LAK gives a neutral hafnium-on-titanium antisite defect (Hf_{Ti}) in HfWTi2O8 in Cmmm (relative to the pure elements, supercell of 24 atoms) (remark: doubtful: it includes the strain energy of another functional's geometry) an E_f of -0.89 eV.

r²SCAN+SOC gives a neutral Ta vacancy in Ta2W9Mo in I4/mmm (24-atom cell, from the pure elements) an E_f of 4.52 eV.

r²SCAN+rVV10 predicts that a neutral P vacancy (site 3 of 4) in Ga5Al3N4P4 in Pm (32-atom cell, from the pure elements) has an E_f of 2.30 eV.

PET-MAD-S 1.6 (machine-learned potential) predicts that a neutral selenium-on-sulfur antisite defect (Se_{S}) in BaLaCuS2Se in Cmcm (relative to the pure elements, supercell of 36 atoms) has an E_f of 0.27 eV.

r²SCAN+SOC predicts that neutral interstitial boron (B_{i}) in CaLa2Si2 in P4/mbm (relative to the pure elements, supercell of 30 atoms) has an E_f of 1.29 eV.

DFT-HSE06 predicts that the neutral zinc vacancy (V_{Zn}) in HfNbZn2 in P4/mmm (relative to the pure elements, supercell of 32 atoms) (remark: doubtful: it includes the strain energy of another functional's geometry) has an E_f of 2.48 eV.

vdW-DF-cx predicts that the neutral silver vacancy (V_{Ag}) (site 5 of 7) in Ag14GaSn in Amm2 (relative to the pure elements, supercell of 32 atoms) (remark: doubtful: it includes the strain energy of another functional's geometry) has an E_f of 1.36 eV.

PET-OMAD-S (machine-learned potential) predicts that the neutral gallium vacancy (V_{Ga}) in Rh5Ga2Ge in Pbam (relative to the pure elements, supercell of 32 atoms) has an E_f of 3.08 eV.

PET-MAD-S 1.6 (machine-learned potential) predicts that neutral interstitial hydrogen (H_{i}) in Ge5Te6 in C2/m (supercell size: 33 atoms, chemical potential limit: Ge-rich) (remark: doubtful: it includes the strain energy of another functional's geometry) has an E_f of 0.37 eV.

DFT-HSE06 gives a neutral Ni vacancy in Ba4Ni in Fdd2 (30-atom cell, Ni-rich) (remark: doubtful: it includes the strain energy of another functional's geometry) an E_f of 0.03 eV.

DFT-r2SCAN predicts that the neutral calcium vacancy (V_{Ca}) in CaCu2SiS4 in I-42m (relative to the pure elements, supercell of 32 atoms) has an E_f of 4.99 eV.

DFT-PBEsol predicts that a neutral boron-on-antimony antisite defect (B_{Sb}) (site 2 of 3) in B6P2AsSb3 in P3m1 (relative to the pure elements, supercell of 48 atoms) has an E_f of 1.22 eV.

DFT-r2SCAN predicts that neutral interstitial hydrogen (H_{i}) in Ba2YbBiO6 in R-3 (relative to the pure elements, supercell of 30 atoms) (remark: doubtful) has an E_f of -0.59 eV.

DFT-HSE06 gives a neutral Cu interstitial in CdZn6S7 in C2 (28-atom cell, from the pure elements) (remark: doubtful: it includes the strain energy of another functional's geometry) an E_f of 3.13 eV.

DFT-PBEsol gives a neutral indium-on-magnesium antisite defect (In_{Mg}) in MgInBi in F-43m (relative to the pure elements, supercell of 24 atoms) (remark: doubtful) an E_f of 0.68 eV.

DFT-PBEsol gives the neutral cobalt vacancy (V_{Co}) in MnCoAl2 in Fm-3m (relative to the pure elements, supercell of 32 atoms) an E_f of 2.03 eV.

optB86b-vdW gives the neutral niobium vacancy (V_{Nb}) in D022 NbAl3 in I4/mmm (supercell size: 36 atoms, chemical potential limit: Nb-rich) (remark: doubtful: it includes the strain energy of another functional's geometry) an E_f of 2.59 eV.

r²SCAN+SOC predicts that a neutral molybdenum-on-iridium antisite defect (Mo_{Ir}) in WMoRu4Ir2 in Amm2 (relative to the pure elements, supercell of 32 atoms) (remark: doubtful: it includes the strain energy of another functional's geometry) has an E_f of 1.27 eV.

DFT-HSE06 predicts that neutral interstitial hafnium (Hf_{i}) in HfCuGeSi in P4/nmm (relative to the pure elements, supercell of 32 atoms) (remark: doubtful: it includes the strain energy of another functional's geometry) has an E_f of 3.22 eV.

r²SCAN+D3(BJ) gives the neutral iridium vacancy (V_{Ir}) in Sc4IrCu2In in R-3m (relative to the pure elements, supercell of 32 atoms) an E_f of 3.38 eV.

MACE-MPA-0 (machine-learned potential) gives the neutral tin vacancy (V_{Sn}) in SrSn2Te3 in P-3m1 (relative to the pure elements, supercell of 24 atoms) an E_f of 0.93 eV.

DFT-HSE06 predicts that the neutral nitrogen vacancy (V_{N}) (next to 1 Al, 2 Ga and 1 Y) in YGaAl2N4 in Pm (relative to the pure elements, supercell of 32 atoms) has an E_f of 3.05 eV.

DFT-PBEsol gives neutral interstitial boron (B_{i}) in Y3AsS2 in Immm (relative to the pure elements, supercell of 30 atoms) an E_f of 2.78 eV.

r²SCAN+rVV10 gives the neutral aluminum vacancy (V_{Al}) (site 3 of 3) in TiRh6Al5 in Cmmm (relative to the pure elements, supercell of 36 atoms) (remark: doubtful: it includes the strain energy of another functional's geometry) an E_f of 2.17 eV.